DFT results

| Compound | System | Theory | Remark | Shorter active H-O distance in the transition state [angstrom] | TS H···O distance, longer reacting contact [angstrom] | Shorter active Al-O distance in the transition state [angstrom] | TS Al···O distance, longer reacting contact [angstrom] |
|---|---|---|---|---|---|---|---|
| amorphous SiO2 with 4.1 OH per nm² | reaction O-H* + AlMe2(OiPr) → O-AlMe2* + iPrOH (AlMe2(OiPr) = isopropoxodimethylaluminium) at a full inhibitor layer of bis(dimethylamino)dimethylsilane (bound by SiMe2(NMe2)2 + H* → SiC4H12N* + C2H7N; 2.1 per nm²), less one molecule per cell,, 1.45 nm² cell | r²SCAN+rVV10 | one patch of a glass that a learned potential made; the reference layer relaxed to a lower form; the slab has a lower form | 1.09 | 1.42 | 1.81 | 1.98 |